{"formula": "La3Mg", "sg": "C2/m", "xc": "r²SCAN", "mean Bader atomic volume of lanthanum [Å^3]": 35.1, "mean Bader atomic volume of magnesium [Å^3]": 29.6}
{"formula": "Hf2Cr3Co", "sg": "C2/m", "xc": "r²SCAN", "mean Bader atomic volume of hafnium [Å^3]": 15.1, "mean Bader atomic volume of chromium [Å^3]": 14.7, "mean Bader atomic volume of cobalt [Å^3]": 16.7}
{"formula": "Sr3Pd8Ag", "sg": "R3m", "xc": "r²SCAN", "mean Bader atomic volume of strontium [Å^3]": 17.2, "mean Bader atomic volume of palladium [Å^3]": 20.0, "mean Bader atomic volume of silver [Å^3]": 20.5}
{"formula": "Cs2PuO2Cl4", "sg": "C2/m", "xc": "r2SCAN+U", "mean Bader atomic volume of cesium [Å^3]": 38.7, "mean Bader atomic volume of plutonium [Å^3]": 15.8, "mean Bader atomic volume of oxygen [Å^3]": 19.6, "mean Bader atomic volume of chlorine [Å^3]": 34.2}
{"formula": "Rh2VGe", "sg": "Pmmn", "xc": "r²SCAN", "mean Bader atomic volume of rhodium [Å^3]": 16.0, "mean Bader atomic volume of vanadium [Å^3]": 9.4, "mean Bader atomic volume of germanium [Å^3]": 13.5}
{"formula": "Ca3P", "sg": "Pnma", "xc": "r2SCAN+rVV10", "mean Bader atomic volume of calcium [Å^3]": 20.1, "mean Bader atomic volume of phosphorus [Å^3]": 43.5}
{"formula": "CaNi3Al2", "sg": "P6/mmm", "xc": "r²SCAN", "mean Bader atomic volume of calcium [Å^3]": 13.1, "mean Bader atomic volume of nickel [Å^3]": 20.0, "mean Bader atomic volume of aluminum [Å^3]": 8.2}
{"formula": "La6UO12", "sg": "R-3", "xc": "r²SCAN", "mean Bader atomic volume of lanthanum [Å^3]": 19.1, "mean Bader atomic volume of uranium [Å^3]": 14.8, "mean Bader atomic volume of oxygen [Å^3]": 15.6}
{"formula": "Ba3IrO6", "sg": "C2/m", "xc": "r²SCAN", "mean Bader atomic volume of barium [Å^3]": 23.8, "mean Bader atomic volume of iridium [Å^3]": 10.5, "mean Bader atomic volume of oxygen [Å^3]": 14.4}
{"formula": "Sb3O4Cl", "sg": "P2/c", "xc": "r²SCAN", "mean Bader atomic volume of antimony [Å^3]": 20.0, "mean Bader atomic volume of oxygen [Å^3]": 14.6, "mean Bader atomic volume of chlorine [Å^3]": 28.5}
{"formula": "Cu2AuGeSe4", "sg": "I-42m", "xc": "r²SCAN", "mean Bader atomic volume of copper [Å^3]": 14.8, "mean Bader atomic volume of gold [Å^3]": 25.6, "mean Bader atomic volume of germanium [Å^3]": 16.7, "mean Bader atomic volume of selenium [Å^3]": 26.7}
{"formula": "Li3Mn2Cl8", "sg": "C2/m", "xc": "r2SCAN+U", "mean Bader atomic volume of lithium [Å^3]": 3.6, "mean Bader atomic volume of manganese [Å^3]": 10.4, "mean Bader atomic volume of chlorine [Å^3]": 29.7}
{"formula": "Ba5Ga5Sb", "sg": "P-6m2", "xc": "r²SCAN", "mean Bader atomic volume of barium [Å^3]": 30.1, "mean Bader atomic volume of gallium [Å^3]": 26.2, "mean Bader atomic volume of antimony [Å^3]": 58.2}
{"formula": "NdPtSn", "sg": "P-62m", "xc": "r²SCAN", "mean Bader atomic volume of neodymium [Å^3]": 19.4, "mean Bader atomic volume of platinum [Å^3]": 26.6, "mean Bader atomic volume of tin [Å^3]": 23.0}
{"formula": "PtSiSb", "sg": "Pbca", "xc": "r²SCAN", "mean Bader atomic volume of platinum [Å^3]": 22.5, "mean Bader atomic volume of silicon [Å^3]": 13.4, "mean Bader atomic volume of antimony [Å^3]": 22.6}
{"formula": "Mn3Co", "sg": "P4/mmm", "xc": "r²SCAN", "mean Bader atomic volume of manganese [Å^3]": 12.6, "mean Bader atomic volume of cobalt [Å^3]": 14.0}
{"formula": "LaNiCuGa2", "sg": "P4/nmm", "xc": "r²SCAN", "mean Bader atomic volume of lanthanum [Å^3]": 21.4, "mean Bader atomic volume of nickel [Å^3]": 16.8, "mean Bader atomic volume of copper [Å^3]": 16.2, "mean Bader atomic volume of gallium [Å^3]": 17.4}
{"formula": "Zr2Co2Pd", "sg": "P4/mbm", "xc": "r²SCAN", "mean Bader atomic volume of zirconium [Å^3]": 13.6, "mean Bader atomic volume of cobalt [Å^3]": 15.8, "mean Bader atomic volume of palladium [Å^3]": 21.1}
{"formula": "Cs2RbGaO3", "sg": "C2/m", "xc": "r²SCAN", "mean Bader atomic volume of cesium [Å^3]": 33.1, "mean Bader atomic volume of rubidium [Å^3]": 25.9, "mean Bader atomic volume of gallium [Å^3]": 9.7, "mean Bader atomic volume of oxygen [Å^3]": 18.3}
{"formula": "ZrNiCu4", "sg": "F-43m", "xc": "r²SCAN", "mean Bader atomic volume of zirconium [Å^3]": 13.4, "mean Bader atomic volume of nickel [Å^3]": 14.5, "mean Bader atomic volume of copper [Å^3]": 12.5}
{"formula": "K3Tl2Br5", "sg": "C2/m", "xc": "r2SCAN+rVV10", "mean Bader atomic volume of potassium [Å^3]": 21.9, "mean Bader atomic volume of thallium [Å^3]": 33.9, "mean Bader atomic volume of bromine [Å^3]": 43.2}
{"formula": "ZrNbN2", "sg": "Pbcm", "xc": "r²SCAN", "mean Bader atomic volume of zirconium [Å^3]": 11.3, "mean Bader atomic volume of niobium [Å^3]": 12.2, "mean Bader atomic volume of nitrogen [Å^3]": 10.9}
{"formula": "C5H5ClCuN3O2", "sg": "P21/c", "xc": "r2SCAN+rVV10", "mean Bader atomic volume of copper [Å^3]": 13.4, "mean Bader atomic volume of carbon [Å^3]": 8.7, "mean Bader atomic volume of oxygen [Å^3]": 17.0, "mean Bader atomic volume of nitrogen [Å^3]": 12.0, "mean Bader atomic volume of hydrogen [Å^3]": 4.5, "mean Bader atomic volume of chlorine [Å^3]": 26.4}
{"formula": "FrZnAmTe3", "sg": "Cmcm", "xc": "r2SCAN+rVV10", "mean Bader atomic volume of francium [Å^3]": 44.0, "mean Bader atomic volume of zinc [Å^3]": 16.7, "mean Bader atomic volume of americium [Å^3]": 22.6, "mean Bader atomic volume of tellurium [Å^3]": 47.1}